Computed values

1. cubic MgO (Fm-3m, no. 225), chromium-for-magnesium substitution (CrMg), charge +1, spin 3/2, about Oh symmetry, nucleus: Cr with 6 O at 2.02 Å, part of the defect and with the most spin: PBEsol on HSE06 geometries (remark: transition-metal guests' couplings missed their lab check; the orbital term is left out, and may be large) ⁵³Cr isotropic hyperfine parameter a 27.7 MHz, ⁵³Cr dipolar hyperfine coupling A_dip (A∥ = A_iso + 2A_dip) 0.00 MHz
2. α-Al2O3 (R-3c), Cr on Al's site, charge -1, spin 2, about C1 symmetry, nucleus: Cr with 6 O at 1.97 to 2.20 Å, part of the defect and with the most spin: r2SCAN on HSE06 geometries (remark: transition-metal guests' couplings missed their lab check; the orbital term is left out, and may be large; in a test radical the isotropic part was over 25% off the all-electron value) ⁵³Cr isotropic hyperfine parameter a 27.6 MHz, ⁵³Cr dipolar hyperfine coupling A_dip (A∥ = A_iso + 2A_dip) 7.02 MHz